Computed values

wurtsalt ZnZrN2 (P3m1), (01-13) surface by DFT (r2SCAN) (remark: may be polar) → specific surface energy 1.6 J/m²
trigonal MgAl₃(0001) surface (P3m1) by DFT (r2SCAN) → specific surface energy 0.8 J/m²
cubic CaRe₂O₈(100) surface (P2₁3) by DFT (r2SCAN) (remark: perhaps lowered by a distortion) → specific surface energy 0.3 J/m²
tetragonal TaMo₃(101) surface (P4/mmm) by DFT (r2SCAN) → specific surface energy 3.4 J/m²
cubic ordered Nb₃Sn₀.₂₅Ge₀.₇₅(201) surface (Fm3̄) by DFT (r2SCAN) → specific surface energy 2.1 J/m²
trigonal Bi₂Mg₆Al₃SbTe₆(101̄0) surface (P31m) by r2SCAN+rVV10 → specific surface energy 0.5 J/m²
GeSiB5 (C2), (001) surface by r2SCAN+rVV10 (remark: may be polar) → specific surface energy 2.2 J/m²
cubic Sm₄MgRh(110) surface (F4̄3m) by DFT (r2SCAN) → specific surface energy 1.1 J/m²
rhombohedral InAl₄BiSb₄(112̄3) surface (R3m) by r2SCAN+rVV10 → specific surface energy 0.7 J/m²
monoclinic TlGeTe₂(120) surface (P2₁/c) by r2SCAN+rVV10 → specific surface energy 0.3 J/m²
monoclinic ordered CdGeAs₀.₅P₁.₅(111̄) surface (C2) by DFT (r2SCAN) → specific surface energy 0.7 J/m²
orthorhombic Pb₂HfSe₄(100) surface (Pbam) by r2SCAN+rVV10 (remark: perhaps lowered by a distortion) → specific surface energy 0.4 J/m²
orthorhombic MgBe₄Se₅(510) surface (Cmc2₁) by r2SCAN+rVV10 → specific surface energy 0.6 J/m²
tetragonal BiSnSe₂(101) surface (P4/mmm) by r2SCAN+rVV10 → specific surface energy 0.1 J/m²
GaSCl (P3m1), (0001) surface by r2SCAN+rVV10 (remark: may be polar) → specific surface energy 0.2 J/m²
orthorhombic ordered Mg₀.₂₅Cd₀.₇₅Sb₂(131) surface (C222) by r2SCAN+rVV10 → specific surface energy 0.5 J/m²
Ag4SbPS6 (Cm), (111) surface by DFT (r2SCAN) → specific surface energy 0.2 J/m²
CaSn5 (P-3m1), (10-10) surface by DFT (r2SCAN) → specific surface energy 0.4 J/m²
monoclinic Mn₅FeAs₄(101̄) surface (C2/m) by DFT (r2SCAN) → specific surface energy 0.9 J/m²
orthorhombic ZrCu₆Ga₆(013) surface (Immm) by DFT (r2SCAN) → specific surface energy 1.5 J/m²
orthorhombic K₃VO₄(010) surface (Pnma) by r2SCAN+rVV10 → specific surface energy 0.5 J/m²
Ni3Ge (P63/mmc), (20-21) surface, no spin by DFT (r2SCAN) → specific surface energy 2.0 J/m²
4H-GaAs (P63mc), (10-10) surface by r2SCAN+rVV10 → specific surface energy 0.9 J/m² [expt.: GaAs (F-43m): surface energy = 0.87 J/m² ((110) face, fracture energy, fracture experiments)]
triclinic ordered Sr₀.₇₅Ca₀.₂₅B₂O₄(110) surface (P1̄) by DFT (r2SCAN) → specific surface energy 0.6 J/m²
orthorhombic MnTi₂O₆(310) surface (Pnnm) by DFT (r2SCAN) → specific surface energy 0.8 J/m²
orthorhombic LiGa₆Si(131) surface (Cmce) by r2SCAN+rVV10 → specific surface energy 1.0 J/m²
Ru3OsSi4 (R3), (12-32) surface by DFT (r2SCAN) (remark: may be polar) → specific surface energy 2.5 J/m²
monoclinic FePt₂SbO₈(111) surface (P2) by r2SCAN+U (remark: may be polar) → specific surface energy 1.6 J/m²
tetragonal TaP(107) surface (I4₁md) by DFT (r2SCAN) → specific surface energy 2.6 J/m²
rhombohedral Na₂MgMnF₆(101̄4) surface (R3) by r2SCAN+U → specific surface energy 0.7 J/m²
rhombohedral Pd₂H₃(213̄1) surface (R3̄c) by DFT (r2SCAN) → specific surface energy 0.5 J/m²
Ca2(O2)F2 (C2/m), (110) surface by r2SCAN+rVV10 → specific surface energy 0.7 J/m²